PF3 on N-precovered Rh(111) (6.0 N/nm²) (periodic surface cell of 1.01 square nanometres) was studied in rev-vdW-DF2 (remark: this method missed its lab check on clean surfaces; the layer rearranges into a lower form than its reference), where its adsorption energy (negative values indicate binding) equals -1.71 eV and its adsorption energy relative to that on the clean surface (positive = destabilized) equals 0.11 eV.
Interstitial Si at the Si core of the Frank partial of vacancy type in SiC (P6_3mc) (polytype 4H, Burgers vector b = 1/4[0001], line sense ⟨11-20⟩, fault lying in (0001), best core structure located, defects 12.3 Å apart along the core) was studied in r2SCAN (remark: this method missed its lab check in Si; the core shifts or is rebuilt, so it depends on the defects' spacing), where its defect–dislocation interaction energy at EF = Eg/2 above the VBM, attraction counted as positive, charge +1 at the core and +2 in bulk equals 5.90 eV, its segregation energy to the dislocation for charge state +2, sign chosen so that positive means attraction equals 5.45 eV, its segregation energy to the dislocation for charge state +1, sign chosen so that positive means attraction equals 6.72 eV and its segregation energy to the dislocation for charge state 0, sign chosen so that positive means attraction equals 6.69 eV.
Within r²SCAN ΔSCF, a Ga atom (with a share of the trapped electrons; neighbours O at 1.89, 1.89 and 1.91 Å; nearest metal In at 2.73 Å; 1.66 Å from the defect) at an O vacancy (charge 0; the missing O was bonded to 2 In and 1 Ga; nearest metals In at 1.5 Å, Ga at 1.7 Å, In at 2.5 Å, Zn at 3.2 Å and In at 3.5 Å) in amorphous InGaZnO4 of low density (5.53 g/cm³) (remark: not checked against measurements; a learned potential made the glass) is found to have a Ga 2p XPS binding energy shift vs. the mean over Ga atoms in the defect-free film of -0.32 eV.
B–N bond cleavage in B(OH)2-NHSiH3 (a cluster model of SiBN) by F⁻ in aqueous solution (3 additional explicit water molecules, 1 M etchant, associative mechanism) was studied in DLPNO-CCSD(T)/CBS//B3LYP-D4 plus ωB97M-V/SMD solvation (remark: this method missed its lab check; the change with temperature is unreliable), where its log10(k_Eyring/s⁻¹) per bond at 80 °C with 1 mol/L etchant equals -0.5.